Simulation summary

Sc2RhO2 in I4/mmm, tetragonal, wavelength: 633, thickness: 10
functional: PBEsol, from the optical spectrum
Drude plasma frequency: 3.81 eV